compound  system  method  remark  activation barrier (from the adsorbed state) [eV]  transition-state energy (relative to the separated reactants) [eV]  reverse barrier (from an intermediate) [eV]  overall barrier (largest rise from any state to a later one, desorption included) [eV]
α-cristobalite SiO2(101) with 4.9 single silanols per nm²  reaction O-SiCl3* + H2O + H2O → O-SiCl2(OH)* + HCl + H2O (co-reactant's ligand exchange; following O-H* + SiCl4 → O-SiCl3* + HCl; the grafted Si is bonded to one O of the surface), 1.63 nm² cell  ωB97M-V//r2SCAN+rVV10  r2SCAN+rVV10 missed its lab check on barriers; a higher saddle may lie on the way  0.65  -0.72  0.45  1.26